Calculated properties

r2SCAN ΔSCF on r2SCAN+rVV10 geometries gives a surface Rh atom (bonded to 9 Rh, and to Al of the adsorbate; level with the adsorbate-free surface's top heavy atom; one of 3 alike) beside the adsorbed product of the step AlMe2* → AlMe* + Me* (earlier: AlMe3 monomer dissociates at its bond to Me) on pristine Rh(111) (adsorbed at a surface density of 1.01 × 10¹⁴ per cm²) (remark: its lab check passed, but had no case like this; the product may have lower forms) a Rh 3d5/2 binding energy (referenced to the Fermi level, calibrated to one measured line) of 306.87 eV, a Rh 3d5/2 core-level shift with respect to the substrate line of -0.35 eV, a Rh 3d5/2 core-level shift excluding final-state screening, relative to the same line of the substrate of -0.49 eV and a relaxation contribution to the Rh 3d5/2 chemical shift with respect to the substrate peak of 0.14 eV.